[DFT-r2SCAN] α-pentatantalum trisilicide, dilute Se impurity (remark: it replaces Si): heat of solution at saturation = 1.95 eV, change of volume = 1.4 Å³ per solute atom
[DFT-r2SCAN] monoclinic W2Ca2N5 (C2/m), dilute Cu impurity (remark: it replaces Ca): heat of solution at saturation = 0.49 eV, change of volume = -2.0 Å³ per solute atom
[DFT-r2SCAN] tetragonal tungsten disilicide (I4/mmm), dilute Zn impurity (remark: it replaces Si): heat of solution at saturation = 0.45 eV, change of volume = 1.9 Å³ per solute atom
[DFT-r2SCAN] C40 niobium disilicide (P6222), dilute Y impurity (remark: it replaces Nb): heat of solution at saturation = 2.28 eV, change of volume = 11.7 Å³ per solute atom, strongest binding with a neighbouring vacancy = 0.61 eV
[DFT-r2SCAN] SrRh2Ga2 (Fddd), dilute Mn solute (remark: it replaces Ga): heat of solution at saturation = 1.00 eV, change of volume = 1.3 Å³ per solute atom, solute moment = 3.9 μB
[r2SCAN+rVV10] tetragonal tin monoxide, dilute Sb impurity (remark: it replaces Sn): heat of solution at saturation = 1.26 eV, change of volume = -5.3 Å³ per solute atom, strongest binding with a neighbouring vacancy = 0.93 eV
[DFT-r2SCAN] orthorhombic Y8Si11 (Imm2), dilute Au impurity (remark: it replaces Si): heat of solution at saturation = 0.32 eV, change of volume = 9.9 Å³ per solute atom
[DFT-r2SCAN] trigonal InMg2Sc3 (P-3m1), dilute Y impurity (remark: it replaces Sc): heat of solution at saturation = 0.23 eV, change of volume = 8.7 Å³ per solute atom
[DFT-r2SCAN] hexagonal PbCdEu (P63mc), dilute P impurity (remark: it replaces Pb): heat of solution at saturation = 1.20 eV, change of volume = -14.7 Å³ per solute atom
[DFT-r2SCAN] Eu2Mn5Al12 (R-3m), dilute Sn solute (remark: it replaces Mn): heat of solution at saturation = 0.92 eV, change of volume = 8.6 Å³ per solute atom
[DFT-r2SCAN] cubic Ti7SiN8 (Fm-3m), dilute Al impurity (remark: it replaces Si): heat of solution at saturation = -1.71 eV, change of volume = 1.2 Å³ per solute atom
[DFT-r2SCAN] WC-type molybdenum phosphide, dilute Fe impurity (remark: it replaces Mo): heat of solution at saturation = 0.95 eV, change of volume = -2.5 Å³ per solute atom, solute moment = 2.3 μB
[DFT-r2SCAN] tetragonal dinickel boride (Ni2B) (I4/mcm), dilute Mg_Ni: heat of solution at saturation = 1.23 eV, change of volume = 5.0 Å³ per solute atom
[DFT-r2SCAN] YCuAl (P-62m), dilute Te solute (remark: it replaces Cu): heat of solution at saturation = 1.14 eV, change of volume = 13.5 Å³ per solute atom
[DFT-r2SCAN] tetragonal niobium arsenide (NbAs) (I41md), dilute La impurity (remark: it replaces Nb): heat of solution at saturation = 3.83 eV, change of volume = 19.8 Å³ per solute atom
[DFT-r2SCAN] hexagonal ditungsten nitride (W2N) (P63/mmc), dilute Al impurity (remark: it replaces W): heat of solution at saturation = 2.15 eV, change of volume = -1.8 Å³ per solute atom
[DFT-r2SCAN] hexagonal InNi3 (P63/mmc), dilute Sn impurity (remark: it replaces In): heat of solution at saturation = -0.24 eV, change of volume = -0.7 Å³ per solute atom
[DFT-r2SCAN] WC-type tantalum nitride, dilute Ti_Ta: heat of solution at saturation = 0.58 eV, change of volume = -1.8 Å³ per solute atom
[DFT-r2SCAN] hexagonal Ru7W (P-6m2), dilute Si impurity (remark: it replaces Ru): heat of solution at saturation = 0.76 eV, change of volume = -0.9 Å³ per solute atom
[DFT-r2SCAN] chromium aluminum carbide MAX phase (P63/mmc), dilute Co impurity (remark: it replaces Cr): heat of solution at saturation = 1.16 eV, change of volume = -1.5 Å³ per solute atom, solute moment = 1.0 μB
[DFT-r2SCAN] MnAl6 (Cmcm), dilute Au solute (remark: it replaces Al): heat of solution at saturation = 1.03 eV, change of volume = 4.9 Å³ per solute atom
[DFT-r2SCAN] hexagonal Ti6Si2B (P-62m), dilute Co impurity (remark: it replaces B): heat of solution at saturation = 0.88 eV, change of volume = 6.8 Å³ per solute atom
[DFT-r2SCAN] PbOsO3 (Fd-3m), dilute Cu solute (remark: it replaces Os): heat of solution at saturation = 0.01 eV, change of volume = 1.7 Å³ per solute atom, solute moment = 0.5 μB
[DFT-r2SCAN] tetragonal yttrium tetraboride (YB4) (P4/mbm), dilute Ta_Y: heat of solution at saturation = 3.20 eV, change of volume = -6.5 Å³ per solute atom